the RPA on a second structure type (on r2SCAN's orbitals) gives half-Heusler TiCoSb a RPA relative energy of the ZrBeSi-type structure of 360 meV/atom and an absolute value of ΔE_RPA relative to the ZrBeSi structure type of 360 meV/atom. the RPA on a second structure type (on r2SCAN's orbitals) gives half-Heusler NbCoSb in F-43m a RPA relative energy of the ZrBeSi-type structure of 178 meV/atom and an absolute value of ΔE_RPA relative to the ZrBeSi structure type of 178 meV/atom. the RPA on a second structure type (on r2SCAN's orbitals) gives ZrAgIn in F-43m a RPA relative energy of the ZrBeSi-type structure of -137 meV/atom. the RPA on a second structure type (on r2SCAN's orbitals) predicts that PdCdSb in F-43m has a RPA relative energy of the ZrBeSi-type structure of 233 meV/atom.